[r2SCAN] TiGeSiO6 [P2]: orientationally averaged effective hole mass (harmonic average) = 2.548 m_0
[PBE] ScCu4In3O8 [C2/m, no. 12], -0.8% isotropic strain within the (001) plane (remark: doubtful): orientationally averaged effective hole mass (harmonic average) = 3.493 m_0
[PBE+D3(BJ)] ordered InTe0.25Se0.5S0.25 [P3m1, no. 156] (remark: doubtful: the gap is so narrow that the bands may be inverted): orientationally averaged effective hole mass (harmonic average) = 0.189 m_0
[r2SCAN] ordered In0.25Sc0.5Al0.25N [P-4m2, no. 115], -0.75% isotropic strain within the (001) plane (remark: doubtful): orientationally averaged effective hole mass (harmonic average) = 1.063 m_0
[PBE] LiGeNbO5 [Pnma] (remark: doubtful): orientationally averaged effective hole mass (harmonic average) = 2.529 m_0
[GLLB-SC] trigonal selenium, uniaxial strain ε = -2.25% along [11-20] (remark: doubtful): orientationally averaged effective hole mass (harmonic average) = 0.396 m_0 [measured: unstrained Se (trigonal, P3121): hole mass 1.4 m_e (density-of-states)]
[mBJ] ordered AgTa0.5Nb0.5O3 [R3, no. 146] (remark: doubtful): orientationally averaged effective hole mass (harmonic average) = 2.237 m_0
[r2SCAN] ordered Hf0.5Ti0.5O2 [Pmmm, no. 47], uniaxial strain ε = -0.75% along [010]: orientationally averaged effective hole mass (harmonic average) = 2.082 m_0, strain energy E_s = 0.942 meV atom⁻¹, uniaxial stress (tension positive) = -3.240 GPa